Simulation summary

We ran r2SCAN+rVV10 on titanium-doped Hf₀.₅Zr₀.₅O₂, monoclinic P21/c polymorph, 6.25% cation-site doping (in-plane cell vectors of the polar phase's (111) plane scaled by 0% biaxial strain, own orientation of lowest energy, one special quasi-random Hf₁₅Zr₁₅Ti₂O₆₄ cell) (remark: the monoclinic phase is strongly distorted) and found that its mean Born effective charge of Ti is 5.26 e, its mean Born effective charge of Hf is 5.26 e, its mean Born effective charge of Zr is 5.34 e and its mean Born effective charge of O is -2.65 e.